Computed values

Formula & Space group & Functional & Remark & Hole mass (harmonic mean over directions) [m_e] \\
\hline
Ti$_{2}$LaKO$_{6}$ & P4/mmm & DFT-r2SCAN & doubtful & 1.412 \\
MgCaCl$_{4}$ & C2/m & PBE+D3 & - & 1.147 \\